Calculated properties

We ran r²SCAN on WPd6Ga (P4/mmm) (remark: metallic, and in good metals electrons carry most of the heat) and found that its B/G ratio is 2.49, its compressional wave velocity is 4.95 km s⁻¹, its transverse sound velocity is 2.53 km s⁻¹, its average elastic wave velocity vm is 2.84 km s⁻¹, its Debye characteristic temperature is 344 K and its theoretical minimum κL is 0.93 W/mK.

When Li7AuN2 (Cmmm) is calculated with r²SCAN, the effective mass of electrons along the crystallographic c axis is 0.054 m_0, the electron effective mass me* along the b direction is 0.35 m_0 and the effective electron mass in the a direction is 3.4 m_0.

We ran r²SCAN on MgGa (Pmma) and found that its Drude plasma frequency is 9.02 eV, its square root of the mean-square Fermi velocity is 13.6 ×10⁵ m/s, its electrical resistivity times electron MFP is 8.67 ×10⁻¹⁶ Ω m², its ωp,min is 8.57 eV, its largest principal value of ωp is 9.31 eV and its resistivity scaling figure of merit ρλ for the best axis is 8.15 ×10⁻¹⁶ Ω m².

When BaAlSn (P63/mmc) is calculated with r²SCAN, the calculated band gap Eg is 0.0 eV.